DFT results

WC run on Ta2TiGe2Si4 (space group C222) (remark: doubtful: it includes the strain energy of another functional's geometry) finished: energy of mixing from Ta3Ge2Si4 and Ti3Ge2Si4 in the C222 structure = -26.12 meV/atom